With DFT-PBEsol, we obtain for a neutral nickel vacancy (V(Ni)) (site 1 of 3) in hexagonal MoNi7 (P-6m2, No. 187) (24-atom supercell) a density of states within about 0.4 eV of the Fermi level of 1.381 states/eV per atom. With DFT-PBEsol, we obtain for a copper-on-tin substitution (Cu(Sn)) in trigonal Pb2SnSe2Te (P3m1, No. 156) (1 of 4 replaced) (remark: doubtful) a substitution energy of 1.29 eV. Calculations on the (110) facet of monoclinic Zr3TiMo2N6 (C2/m, No. 12) (film 8.9 angstroms in thickness) with HSE03 yield a work function of 2.48 eV. With DD-RSH-CAM, we obtain for a carbon-on-nitrogen substitution (C(N)) (next to 2 Sc and 4 Y) in monoclinic Y3Sc2InN6 (P2/m, No. 10) (1 of 12 replaced) a computed widest gap near the Fermi level of 0.601 eV and a computed gap between filled and empty levels of 0.000 eV.